Task: estimate the rev-vdW-DF2 result for the overall reaction Mo(C₆H₆)₂(g) + 4 SiH₃Cl(g) = MoSi₂(s) + 2 C₆H₆(g) + 2 SiCl₂(g) + 6 H₂(g) (remark: this method missed its lab check, putting depositions too far uphill).
Answer: ΔE_rxn (electronic) -0.68 eV, Gibbs reaction energy at 200 °C, all gases at 1 bar each -3.85 eV, Gibbs reaction energy at 300 °C, all gases at 1 bar each -4.45 eV and Gibbs reaction energy at 400 °C, all gases at 1 bar each -5.05 eV

Task: estimate the PBEsol on HSE06 geometries result for As on O's site in monoclinic ZrO2 (P21/c) (charge +2, spin 1/2, on the O site with 3 Zr at a mean 2.09 Å, about C1 symmetry, nucleus: Zr with 6 O at 2.05 to 2.21 Å and 1 As at 2.58 Å, 2.58 Å from the atom with the most spin) (remark: this charge is never the stable one).
Answer: spin density integrated over the atom's Voronoi cell 0.061 electrons

Q: What does r²SCAN+rVV10//rev-vdW-DF2 give for the reaction RhO(MeCp)* → RhO* + (MeCp)* on Rh(211) (remark: the same calculation in rev-vdW-DF2 missed its lab check; the slab's lower magnetic state isn't used)?
A: The forward barrier Ea,fwd, referenced to the adsorbed reactant is 0.79 eV.

Q: What does transition-state theory with Eckart tunneling on PW6B95-D3(BJ)//ωB97X-D3(BJ) give for the gas-phase protolysis SiH2Cl2 + N2H4 → SiH2ClNHNH2 + HCl (remark: the same calculation in ωB97M-V missed its lab check on rates)?
A: The log10(k∞/cm³ molecule⁻¹ s⁻¹) at 100 °C is -18.8, the log10(k∞/cm³ molecule⁻¹ s⁻¹) at 200 °C is -17.8, the log10(k∞/cm³ molecule⁻¹ s⁻¹) at 300 °C is -17.1 and the log10(k∞/cm³ molecule⁻¹ s⁻¹) at 400 °C is -16.6.

Task: estimate the rev-vdW-DF2 result for cyclo[C(CCH2)CHCH(O)CHCH] adsorbed on Ru(10-11).
Answer: minimum adsorbate–surface C–Ru distance 2.08 Å, minimum adsorbate–surface O–Ru distance 2.08 Å, longest intra-adsorbate C-C bond length 1.53 Å and carbon–oxygen bond length in the adsorbate 1.44 Å

Q: What does HSE06 on r²SCAN geometries give for an O atom (bonded to 1 In and 2 Ga; 2.14 Å from the defect) at an O vacancy (charge +2; the missing O was bonded to 3 Ga; nearest metals Ga at 2.0 Å, Ga at 2.1 Å, Ga at 2.5 Å, In at 3.0 Å and Ga at 3.3 Å) in In-Ga-O in the amorphous phase (In:Ga at. ratio 1:5) (remark: such values missed their lab check; a learned potential made the glass)?
A: The nuclear quadrupole coupling constant C_Q of ¹⁷O is 6.02 MHz.

Q: What does harmonic transition-state theory on r²SCAN+rVV10//rev-vdW-DF2 give for the reaction CH3CH2CH* → CH3CH2C* + H* on Al-terminated Al3Ti(110) (remark: the same calculation in rev-vdW-DF2 missed its lab check on barriers)?
A: The log10(k1/s⁻¹), forward step, T = 200 °C is 8.7, the log10(k1/s⁻¹), forward step, T = 300 °C is 9.5, the log10(k1/s⁻¹), forward step, T = 400 °C is 10.1 and the log10(k_rev/s⁻¹) at 300 °C, per site at unit coverages is 10.7.

Q: What does CCSD(T)//ωB97X-D3(BJ) give for the vapor-phase elimination of atomic F from WF₃ to give WF₂ (remark: not checked against measurements; a ground state's spin is unsure)?
A: The 0 K bond dissociation energy is 5.21 eV.

Q: What does r²SCAN on r²SCAN+rVV10 geometries give for a surface Ge atom (bonded to H and 2 Ge, and to Ge of the adsorbate; level with the adsorbate-free surface's top heavy atom) beside reacted GeCl4 (split into Cl3Ge (on Ge) and Cl (on Si)) on Si0.5Ge0.5(100)-(2×1), with one H on each dimer atom (coverage 0.82 per nm²) (remark: one random arrangement of the alloy; other products may be lower)?
A: The atoms-in-molecules (AIM) charge on Ge in the ground state is 0.33 e and the net Bader charge of the core-ionized germanium atom, core-hole charge included is 0.06 e.

Q: What does rev-vdW-DF2 give for the reaction (Cp)* → cyclo[CCHCHCHCH]* + H* on Mo(110)?
A: The C-H bond length in the transition state (breaking bond) is 1.51 Å, the absolute value of the transition-state imaginary frequency, frozen slab is 1122 cm-1, the net Bader charge of the adsorbate at the transition state is -0.95 e and the ZPE difference between transition state and initial state is -0.14 eV.

Q: What does r²SCAN+rVV10//rev-vdW-DF2 give for the reaction Al(acac)(CH3)* → Al(CH3)* + acac* on Al/Ir-terminated IrAl(110) (acac: acetylacetonate) (remark: this method puts whole depositions too far uphill)?
A: The reaction energy E_rxn, non-interacting separate adsorbates is 0.84 eV.

Q: What does r²SCAN+rVV10 give for rutile TiO₂ ((100) film clamped to the lattice of IrO2, space group Pnn2, the ideal rutile cell's axes) (remark: this method missed its lab check; the cell is polar, so this may be a frozen ferroelectric's response; r2SCAN+rVV10 missed a lab check of how strain shifts anatase's soft mode; undoped rutile TiO2 comes out much too soft)?
A: The soft-mode frequency (E ∥ a) is 175 cm-1, the soft-mode frequency along the b axis is 177 cm-1, the soft-mode wavenumber along c is 253 cm-1, the relative contribution of the soft mode to the lattice dielectric constant along a is 0.85, the relative contribution of the soft mode to the lattice dielectric constant along b is 0.84 and the relative weight of the soft mode in the phonon part of the permittivity (E ∥ c) is 0.94.

Q: What does DFT-r2SCAN give for interstitial O in amorphous In-Ga-Zn oxide (In:Ga:Zn = 1:3:6) (at a site where it rests at charge 0 as a peroxide ion, with O bonded to Ga at 1.92 Å, Zn at 2.23 Å, and O bonded to Ga at 1.92 Å, Ga at 1.94 Å) (remark: a learned potential made the glass; not checked against measurements, and a related check on crystals missed; the RPA puts such levels lower in energy; one site in one model)?
A: The (0/2−) charge transition level below the CBM is 1.10 eV.

Task: estimate the PBE0-D3(BJ)//ωB97X-D3(BJ) result for the electron-induced heterolytic cleavage Hf(O)H → HfH⁺ + O⁻ in the gas phase (remark: not checked against measurements).
Answer: thermodynamic energy threshold E_thr at 0 K 13.21 eV

Q: What does rev-vdW-DF2 give for Mn(CO)₅Br in solid form (molecular crystal, SG Pnma, 4 f.u./primitive cell) (remark: this method missed its lab check on differences between like compounds)?
A: The ΔZPVE (solid → vapor) is -2.8 kJ/mol.

Q: What does LC-ωPBE-D3(BJ)/SMD//B3LYP-D4 with no outer waters give for the addition of neutral C₂H₂O₄ to [Si(OH)₄] yielding [Si(C₂HO₄)(OH)₃(H₂O)] in aqueous medium (ligand, in any protonation state: oxalate) (remark: not checked against measurements, and ωB97M-V/SMD's mean absolute error on binding constants is 8.1 log units)?
A: The logarithmic equilibrium constant log K at 25 °C is -8.1.

Q: What does DFT-r2SCAN give for substitutional Si on the Cd site in zinc-blende cadmium sulphide (F4̄3m)?
A: The Q_Bader(Si), q = +2 is 2.64 e.

Q: What does DFT-PBEsol give for an ordered alloy with Al substituting for 1 of 4 Ga atoms in gallium nitride (GaN) (P6₃mc) (B4 (wurtzite) lattice, electrically neutral P3m1 cell of Ga₃AlN₄, layered ordering with all-Al (0001) planes, [1̄21̄0] shear deformation on (101̄0), all other stresses held at zero)?
A: The true shear stress at a shear strain of 21% is 17.8 GPa, the true shear stress at a shear strain of 24.5% is 18.7 GPa, the true shear stress at a shear strain of 26.3% is 18.8 GPa, the true shear stress at a shear strain of 28% is 18.7 GPa, the true shear stress at a shear strain of 29.8% is 18.3 GPa and the true shear stress at a shear strain of 31.5% is 17.5 GPa.

Q: What does DFT-r2SCAN give for an O atom (bonded to 2 In, 1 Ga and 1 Zn; to 1 In, 1 Ga and 1 Zn without the defect; 3.88 Å from the defect) at interstitial H (charge -1; as H on metal; nearest metals In at 1.8 Å, Ga at 2.4 Å, In at 2.6 Å, In at 3.2 Å and Zn at 3.4 Å) in amorphous In-Ga-Zn oxide (In:Ga:Zn = 2:1:1) (remark: not checked against measurements; a learned potential made the glass; usually not the lowest form at this charge; includes a lasting rearrangement of the glass; without the cell's charged background, about 0.2 eV higher per unit of positive charge; with the core hole its sign may differ)?
A: The initial-state O 1s core-level binding energy shift relative to the O average in the defect-free film is 0.12 eV and the initial-state O 1s core-level binding energy shift relative to the same atom in the defect-free structure is 0.38 eV.

Q: What does transition-state theory on optB88-vdW//r²SCAN+rVV10 give for the reaction O-H* + Ru(tmm)(CO)3 → O-Ru(CO)3(tmm·H)* (Ru(tmm)(CO)3 = tricarbonyl(trimethylenemethane)ruthenium) at a full inhibitor layer of butanethiol (bound by BuSH + OH* → C4H9S* + H2O; 2.7 per nm²) on amorphous TiO₂ with 4.1×10¹⁴ OH/cm² (10 Pa gas pressure, 1.46 nm² cell) (remark: not checked against measurements; a higher saddle may lie on the way; a surface atom is drawn up, over an unknown barrier; an unconfirmed saddle; one patch of a glass that a learned potential made; the product can fall back, so it assumes a further step that takes 1 s; with estimated vibrations)?
A: The log10(r_net / s⁻¹) per site at 150 °C, competing reactions neglected is -10.7, the log10(r_net / s⁻¹) per site at 250 °C, competing reactions neglected is -9.8 and the log10(r_net / s⁻¹) per site at 350 °C, competing reactions neglected is -10.5.

Q: What does BEEF-vdW on rescaled rev-vdW-DF2 geometries give for the O_Ir defect 0.8 Å beneath the Si-terminated (011) surface of IrSi (c > a > b cell setting, O does not stay on the site when relaxed) (remark: the same calculation in rev-vdW-DF2 missed its lab check on pure metals)?
A: The O_Ir defect formation energy with chemical potentials from gas-phase H₂O minus H₂ for O and the elemental solid for Ir is 0.96 eV and the impurity segregation energy, E(this site) − E(same site type 3.5 Å deep) is -1.14 eV.

Task: estimate the r²SCAN-D4/SMD//B3LYP-D4 with no outer waters and a literature proton hydration energy result for [Pd(OH)₃(H₂O)₃]⁺(aq) = [Pd(OH)₄(H₂O)₂](aq) + H⁺(aq) (remark: the same calculation in ωB97M-V/SMD missed its lab check; the method's mean absolute error on like measurements is 4.0 log units).
Answer: pK_a at 25 °C 1.6

Task: estimate the PBE0-D3(BJ)//ωB97X-D3(BJ) result for the gas-phase ion-pair formation e⁻ + Os(OH) → Os⁺ + OH⁻ + e⁻ (remark: not checked against measurements; includes a large, rough spin-orbit shift).
Answer: thermodynamic energy threshold E_thr at 0 K 10.32 eV

Q: What does rev-vdW-DF2 with HSE06 band edges give for substitutional Sb on the P site in zinc-blende gallium phosphide (atoms exchanged with reservoirs of the pure elements) (remark: not checked against measurements)?
A: The defect formation enthalpy with the Fermi energy at midgap is 1.23 eV and the most stable charge state with the Fermi level at midgap is 0.00 e.

Task: estimate the DFT-r2SCAN result for C interstitial migration in tungsten (W) (Im3̄m) (remark: this method missed its lab check on diffusivities).
Answer: migration barrier for 3D diffusion without ZPE correction 1.62 eV and zero-point-corrected energy barrier to three-dimensional migration 1.58 eV

Task: estimate the PBEsol on HSE06 geometries result for Co on Si's site in diamond cubic Si (Fd-3m) (charge -2, spin 3/2, about Td symmetry, nucleus: Si with 4 Si at 2.35 to 2.36 Å, 5.94 Å from the atom with the most spin, mean of 12 alike) (remark: sensitive to the k-mesh; the isotropic part lacks core polarization).
Answer: ²⁹Si isotropic hf coupling (Axx + Ayy + Azz)/3 -12.6 MHz and ²⁹Si anisotropic hyperfine parameter b (with A∥ = a + 2b) -0.68 MHz

Task: estimate the ωB97M-V/C-PCM//B3LYP-D4 result for the aqueous cleavage of the Si-O bond of Si(OSiH3)2(SiH3)-OSiH3 (a cluster model of silicon's native oxide) by HF (3 additional explicit H₂O, etchant at 1 mol L⁻¹, associative reaction path) (remark: this method missed its lab check; the change with temperature is unreliable).
Answer: log10 of the reaction rate per bond in 1/s from the Eyring equation at 80 °C with 1 M etchant 0.5

Task: estimate the ωB97M-V//ωB97X-D3(BJ) result for the gas-phase dissociative electron attachment e⁻ + Ta(OMe)4 → Ta(OMe)3 + OCH3⁻ (remark: not checked against measurements).
Answer: thermodynamic energy threshold E_thr at 0 K 2.26 eV

Q: What does r²SCAN+rVV10 give for isolated Zn atom on a suspended pristine 1T-HfSe₂ monolayer (adsorbed state, 48-atom supercell of the sheet)?
A: The HOMO level, with the atom-side vacuum level as zero is -5.78 eV and the energy of the lowest unoccupied state referenced to the atom-side vacuum level is -4.97 eV.

Task: estimate the DD-RSH-CAM result for As in an interstitial position in wurtzite cadmium selenide (remark: this charge state isn't settled).
Answer: closest arsenic–selenium distance, charge state +3 2.45 Å, closest arsenic–cadmium distance, charge state +1 2.47 Å, closest arsenic–selenium distance, charge state 0 2.38 Å and closest arsenic–selenium distance, charge state -1 2.38 Å

Q: What does r²SCAN-D4/SMD//B3LYP-D4 with no outer waters give for the aqueous conversion of [Pb(C2H3N3)(H2O)5]²⁺ (distorted pentagonal pyramidal, singlet, ligand bound by 1 ring N, protonated at ring N) to [Pb(C2H3N3)(H2O)3]²⁺ (seesaw, singlet, ligand bound by 1 ring N, protonated at ring N) (balanced by liquid water; ligand, in any protonation state: 1,2,4-triazole) (remark: not checked against measurements)?
A: The ΔG°(25 °C) is -4.9 kJ/mol.

Q: What does transition-state theory on r²SCAN+rVV10 give for the reaction RuO4 → RuO3* + O* at a full inhibitor layer of 2,2,6,6-tetramethyl-3,5-heptanedione (enol) (bound by Hthd → C11H19O2* + ½ H2; 1.3 per nm²), less one molecule per cell, on clean copper (111) surface (10 Pa gas pressure, 1.48 nm² cell) (remark: not checked against measurements; the inhibitors move aside, over an unknown barrier; the product can fall back, so it assumes a further step that takes 1 s; with estimated vibrations)?
A: The log10(r_net / s⁻¹) per site at 150 °C, competing reactions neglected is -6.1, the log10(r_net / s⁻¹) per site at 250 °C, competing reactions neglected is -4.8 and the log10(r_net / s⁻¹) per site at 350 °C, competing reactions neglected is -3.9.